Computed values

* Rb2HOCl [P21/m], (010) surface, 8.8 Å film: r2SCAN+rVV10 ionization energy 5.05 eV
* MgSn4ZnO6, neutral Mg-on-Sn antisite (site 3 of 4) in a sheet, 36-atom cell: r2SCAN+D3(BJ) (remark: doubtful) ionization energy 5.33 eV
* Cs2BeO2 [C2/m], (010) surface, 8.8 Å film: DFT (PBEsol) ionization energy 3.21 eV
* Al3BN2P2 [P3m1], (11-20) surface, 8.2 Å film: SCAN+rVV10 ionization energy 5.10 eV
* LaInOSe₂(100) slab [#129], thickness t = 8.2 Å: DFT (r2SCAN) ionization energy 4.80 eV
* NaBGeO₄(100) slab [#82], thickness t = 12.1 Å: hybrid DFT (HSE06) ionization energy 7.57 eV
* PdSeO₃ (palladium selenite), neutral Se vacancy in a sheet, 40 atoms per supercell: r2SCAN+rVV10 (remark: doubtful) ionization energy 5.34 eV
* WMoSe₂Te₂, free-standing 2D crystal: hybrid DFT (HSE06) ionization energy 5.26 eV
* K₂CaBr₄(100) slab [#12], thickness t = 6.1 Å: DFT (r2SCAN) ionization energy 6.28 eV
* Ga₅As₃Sb₂(100) slab [#119], thickness t = 6.2 Å: MS-PBEl ionization energy 4.66 eV
* Rb5H3Cl2 [C2/m], (100) surface, 18.7 Å film: GAM ionization energy 2.73 eV
* ScInZnSe₃(010) slab [#11], thickness t = 3.9 Å: hybrid DFT (HSE06) ionization energy 6.12 eV
* WMoS₂Te₂, As substituting for S (next to 1 Mo and 2 W) in a sheet, on 1 of 12 sublattice sites: HISS (remark: doubtful: the run may have ended in a false, metastable or unconverged electronic or spin state) ionization energy 4.92 eV
* Sc₄C₂SbTe(112̄0) slab [#187], thickness t = 6.9 Å: TM ionization energy 4.10 eV
* Ga₂PBi(110) slab [#122], thickness t = 10.4 Å: hybrid DFT (HSE06) ionization energy 4.91 eV
* Ba₂PbF₆(001) slab [#71], thickness t = 19.2 Å: DFT (r2SCAN) ionization energy 5.37 eV
* Pb₂SnS₃(001) slab [#59], thickness t = 11.8 Å: hybrid DFT (HSE06) ionization energy 4.46 eV
* InAl4P5 [I-4], (100) surface, 8.8 Å film: r2SCAN+D3(BJ)-ATM ionization energy 5.80 eV
* SnGeBi₄Te₈ [#8], free-standing 2D crystal, thickness 1 layer: HSE06@PBE (remark: doubtful) ionization energy 5.28 eV
* LaAgSeTe(112̄0) slab [#166], thickness t = 7.1 Å: DFT (LDA) ionization energy 4.69 eV
* LuAgTe₂(001) slab [#113], thickness t = 9.2 Å: hybrid DFT (HSE06) ionization energy 5.82 eV
* ScIn₄N₅(010) slab [#8], thickness t = 5.3 Å: DFT (r2SCAN) ionization energy 4.79 eV
* YTaN₂O(010) slab [#26], thickness t = 18.4 Å: DFT (LDA) ionization energy 5.40 eV
* TlAsTe₂(112̄0) slab [#160], thickness t = 6.2 Å: optB88-vdW ionization energy 4.79 eV